## orthorhombic (Pca2_1) HfO2(111) ferroelectric capacitor with N-terminated MoN(0001) electrodes at zero bias, 6 cation planes thick, NiAs-type MoN strained to fit the film, abrupt single-domain model, polarization counted from cubic fluorite, at the interface that the polarization points toward
r2SCAN+rVV10 results
remark: not checked against measurements; the electrode is strained by up to 5.9%; an electrode reconstructed
O(film)–N(electrode) contacts per unit interface area: 4.5 per nm²
minimum distance between O in the film and N in the electrode: 1.35 Å
interatomic distance averaged over O(film)···N(electrode) contacts: 1.36 Å
Hf(film)–N(electrode) contacts per unit interface area: 15.6 per nm²
minimum distance between Hf in the film and N in the electrode: 2.26 Å
interatomic distance averaged over Hf(film)···N(electrode) contacts: 2.52 Å

## orthorhombic (Pca2_1) ZrO2(111) ferroelectric capacitor with N-terminated MoN(0001) electrodes at zero bias, 6 cation planes thick, NiAs-type MoN strained to fit the film, abrupt single-domain model, polarization counted from cubic fluorite, at the interface that the polarization points toward
r2SCAN+rVV10 results
remark: not checked against measurements; an electrode reconstructed; the film became distorted at an interface
O(film)–N(electrode) contacts per unit interface area: 4.4 per nm²
minimum distance between O in the film and N in the electrode: 1.35 Å
interatomic distance averaged over O(film)···N(electrode) contacts: 1.36 Å
Zr(film)–N(electrode) contacts per unit interface area: 13.1 per nm²
minimum distance between Zr in the film and N in the electrode: 2.29 Å
interatomic distance averaged over Zr(film)···N(electrode) contacts: 2.48 Å